Formula, System, Theory, Remark, Arrhenius activation energy for desorption of the gaseous product at 400 °C [eV], log10 k_des (k_des in s⁻¹) for the gaseous product at 400 °C
amorphous SiO2 with 4.1 OH per nm², "reaction [C2H3O2]* + MoF6 → F* + [C2H3O2]MoF5 at a full inhibitor layer of acetic acid (bound by AcOH + OH* → C2H3O2* + H2O; 3.4 per nm²), less one molecule per cell,, 1.45 nm² cell, gas at 10 Pa", transition-state theory on optB88-vdW//r2SCAN+rVV10, not checked against measurements; one patch of a glass that a learned potential made; the slab has a lower form; with estimated vibrations, 1.09, 10.9